Simulation summary

RPA@r2SCAN gives CdSe [Fm-3m] a ΔH$_{f}$ of -0.63 eV/atom. Experimentally, CdSe (α, P63mc) has a formation enthalpy of -136.4 kJ/mol (298.15 K, emf). HSE06 gives MnPtFe$_{6}$ [P$\bar{6}$m2, no. 187] (remark: doubtful: it includes the strain energy of another functional's geometry) a ΔH$_{f}$ of -0.03 eV/atom. PET-OMat-S (machine-learned potential) gives ScFe$_{3}$B$_{2}$ [P6/mmm, no. 191] a ΔH$_{f}$ of -0.43 eV/atom. MS-PBEl predicts that Y$_{3}$As$_{2}$Bi [P$\bar{3}$m1, no. 164] (ordered, space group P$\bar{3}$m1, 17% unlike pairs) (remark: doubtful: it includes the strain energy of another functional's geometry) has a ΔH$_{f}$ of -1.41 eV/atom. optB88-vdW predicts that Ta$_{3}$Au$_{3}$Zn$_{3}$Al$_{2}$Ga [P$\bar{1}$, no. 2] (remark: doubtful: it includes the strain energy of another functional's geometry) has a ΔH$_{f}$ of -0.16 eV/atom. r²SCAN predicts that Hf2TiNiSi4 [Pmm2] has a ΔH$_{f}$ of -0.43 eV/atom. OFR2 gives ordered Mg$_{3}$Ga$_{0.5}$Al$_{0.5}$ [P4/mmm, no. 123] a ΔH$_{f}$ of -0.03 eV/atom. MACE-MPA-0+D3(BJ) (machine-learned potential) predicts that La$_{2}$Ti$_{2}$O$_{5}$Se$_{2}$ [I4/mmm, no. 139] has a ΔH$_{f}$ of -2.98 eV/atom. SCAN gives TiVCrN3 [P3m1] (remark: doubtful) a ΔH$_{f}$ of -1.38 eV/atom. HSE06 predicts that ordered In$_{0.25}$Al$_{0.75}$As$_{0.75}$Sb$_{0.25}$ [Amm2, no. 38] has a ΔH$_{f}$ of -0.47 eV/atom. r2SCAN+rVV10 gives Hf4Pt4BiSb3 [Fmm2] (remark: doubtful: it includes the strain energy of another functional's geometry) a ΔH$_{f}$ of -0.68 eV/atom. WC gives LiYNiSn [F$\bar{4}$3m, no. 216] a ΔH$_{f}$ of -0.63 eV/atom. PET-OMAD-S (machine-learned potential) predicts that ZrScCu$_{2}$Si$_{2}$ [P2$_{1}$/m, no. 11] has a ΔH$_{f}$ of -0.73 eV/atom. BLYP gives RuIrNi$_{2}$Al$_{4}$ [Pmm2, no. 25] a ΔH$_{f}$ of -0.77 eV/atom. LDA gives Ca$_{3}$Ag$_{3}$AsP$_{2}$ [P$\bar{6}$, no. 174] a ΔH$_{f}$ of -0.86 eV/atom. PBEsol gives TaWTi$_{3}$C$_{5}$ [R3m, no. 160] a ΔH$_{f}$ of -0.74 eV/atom.